r²SCAN run on hafnium oxide (HfO2) in P2_1/c, no. 14, shear along [100] on (011) with the remaining stresses relaxed, baddeleyite cell with a < b < c and β = 100° (remark: this method missed its lab check; the functionals may not fail in the same way) finished: τ_ideal/G = 0.101